PbTlKI4 [Cm] | AM05 | formation energy from the elements -1.08 eV/atom
Re3Nb [P42/mmc] | vdW-DF3-opt2 | formation energy from the elements -0.01 eV/atom
LaBi2O4Br [P4/mmm] | DFT (PBEsol) | formation energy from the elements -2.03 eV/atom
TlInBr2Cl [P1] | DFT (PBEsol) | formation energy from the elements -0.93 eV/atom
Cu3Sn [P63/mmc] | hybrid DFT (HSE06) (remark: doubtful: it includes the strain energy of another functional's geometry) | formation energy from the elements -0.04 eV/atom; vs experimental value: Cu3Sn (ε): formation enthalpy -30 kJ/mol, or -0.0777 eV/atom
Cu2SbPS8 [C2] | r2SCAN+D3(BJ) | formation energy from the elements -0.17 eV/atom
HfSc2N3 [Immm] | rev-vdW-DF2 | formation energy from the elements -2.16 eV/atom
CsScS2 [P63/mmc] | DFT (r2SCAN) | formation energy from the elements -2.00 eV/atom
Nb2MoRu [Fm-3m] | mBEEF | formation energy from the elements -0.30 eV/atom
Zn2CdMg2O5 [I-4m2] | DFT-LDA | formation energy from the elements -1.95 eV/atom
BaAgBi [P63/mmc] | hybrid DFT (HSE06) | formation energy from the elements -0.80 eV/atom
HfO2 [Pca21] | hybrid DFT (HSE06) | formation energy from the elements -3.61 eV/atom; vs experimental value: HfO2 (phase not stated): formation enthalpy -1118 kJ/mol
lead thiosilicate [Ama2] | hybrid DFT (HSE06) | formation energy from the elements -0.66 eV/atom
Pd3Mo [I4/mmm] | AM05 | formation energy from the elements -0.09 eV/atom
Sc3LaSe4O4 [C2] | MACE-MPA-0 (machine-learned potential) | formation energy from the elements -2.47 eV/atom
Zn2Au2ZrSr [P-3m1] | r2SCAN+SOC | formation energy from the elements -0.60 eV/atom
CdZnPt8Co2 [I4/mmm] | MACE-MPA-0 (machine-learned potential) | formation energy from the elements -0.17 eV/atom
W2Si3C5 [P3m1] | hybrid DFT (HSE06) | formation energy from the elements 0.24 eV/atom
NaLi2Se3S6 [Imm2] | DFT (r2SCAN) | formation energy from the elements -0.49 eV/atom
Pb2SnTa3Se6 [P-62m] | hybrid DFT (HSE06) | formation energy from the elements -0.74 eV/atom
Ta2TiBaO8 [C2/m] | hybrid DFT (HSE06) | formation energy from the elements -3.00 eV/atom
Cr3V2 [I4/mmm] | MACE-MPA-0 (machine-learned potential) | formation energy from the elements -0.08 eV/atom
MgRbSbCl6 [P312] | PET-OMAD-S (machine-learned potential) | formation energy from the elements -1.50 eV/atom
ZrSe5 [Cmcm] | PET-OMAD-S+D3(BJ) (machine-learned potential) | formation energy from the elements -0.69 eV/atom